[RPA@PBEsol] NbAgCoNi3 [No. 160] (remark: doubtful: it includes the strain energy of another functional's geometry): NbAgCo4–NbAgNi4 mixing energy (F-43m endmembers as reference) = -0.764 meV atom⁻¹
[BEEF-vdW] NbAgCo3Ni [No. 160] (remark: doubtful): NbAgCo4–NbAgNi4 mixing energy (F-43m endmembers as reference) = 5.004 meV atom⁻¹